Simulation summary

Calculations on ThZn4Ga3 in P4/mmm, No. 123 with DFT-r2SCAN yield an optical absorption per unit volume of a small spherical particle in water between 400 and 700 nm of 9.4 μm²/μm³ and an optical absorption per unit volume of a small spherical particle in water between 700 and 1350 nm of 5.4 μm²/μm³. With DFT-r2SCAN, we obtain for BaPtH6 in R-3m a magnitude of the H quadrupole coupling constant of 0.090 MHz and a highest NQR transition frequency for H of 0.070 MHz.